Calculated properties

two-atom system of uncharged Hf and Hg in free space, lowest potential curve found, separated-atom asymptote set to zero; scalar-relativistic LDA (remark: not checked against measurements); interaction energy (1 Å apart) 310.8 eV
amorphous multicomponent oxide with In, Ga and Zn cations in a mole ratio of 2:1:3, O atom (of a hydroxyl; neighbours Zn at 2.00 Å (which has 4 O), Zn at 2.04 Å (4 O), In at 2.46 Å (6 O); H at 0.995 Å; 1.0 Å from the defect) at interstitial H (charge +1; as a hydroxyl; nearest metals Zn at 2.5 Å, Zn at 2.5 Å, Zn at 2.6 Å, In at 2.7 Å and In at 3.2 Å); HSE06 ΔSCF on r²SCAN geometries (remark: a learned potential made the glass; includes a lasting rearrangement of the glass; without the cell's charged background, about 0.2 eV higher per unit of positive charge); core-level O 1s binding-energy shift (relative to its element's mean in the defect-free film) 1.69 eV
the reaction Ru(tmm)(CO)3* → Ru(tmm)(CO)2* + CO* on Ru(10-15) precovered with 2.4 tmm per nm², 1.69 nm² cell, tmm: trimethylenemethane; optB88-vdW//rev-vdW-DF2 (remark: the same calculation in rev-vdW-DF2 missed its lab check on clean surfaces' barriers); energy of the transition state relative to the gas-phase reactant -2.94 eV
non-crystalline SiOCN with 11 atom % H (represented by Si40O40N18C10H14), reaction Si-N + H2S → Si-SH + H-N of one molecule with one Si-N bond, at one 1.72 Å bond picked for a low transition state, with the attacked Si bonded to 1 O and 3 N, and the leaving N to 1 H and 2 Si at angles of 116° and 116° to the bond, at the transition state; r²SCAN+rVV10 (remark: the glass is a bond-switching model; the attacked bond doesn't fully break); Bader charge of the attacked Si 3.08 e; Bader charge of the leaving N -1.81 e; Bader charge of the molecule's S -0.58 e; Bader charge of the transferred H 0.50 e